First-principles data

Crystal & Space group & Functional & V/N [Å3/atom] \\
\hline
NaSr2NpTe4 & P2/m & r²SCAN+rVV10 & 34.7 \\
Ca$_{2}$GeSe$_{4}$ & P2$_{1}$ & r²SCAN+rVV10 & 25.8 \\
Sn$_{2}$Rh$_{3}$Hf$_{2}$ & R3m & r2SCAN & 18.4 \\
Np$_{3}$LaK$_{4}$S$_{8}$ & R-3m & r²SCAN+rVV10 & 27.4 \\